DFT results

crystal	space group	method	density [g/cm³]	mean distance to the nearest neighbour [Å]	lattice constant a [Å]	lattice constant c [Å]	mean distance from the Sr site to its 13 nearest neighbours [Å]
MgSr2Zn	P4/mmm	GGA-PBEsol	3.513	3.385	3.923	8.135	3.609